Calculated properties

Within r²SCAN, an In-vacancy defect close to the Al2O3-on-In0.5Ga0.5As(001) interface (In0.5Ga0.5As termination: As) (In0.5Ga0.5As side of interface 2, 5.4 Å in, lower (001) face of In0.5Ga0.5As with As termination against Al2O3, 4 As first neighbours) (remark: one site in one model; shallow levels aren't counted; the defect moves or rebonds away from this site) is found to have a charge state with minimum formation energy at the In0.5Ga0.5As VBM of 1 e and a favored charge state under n-type-limit conditions, EF = EC of In0.5Ga0.5As of -1 e.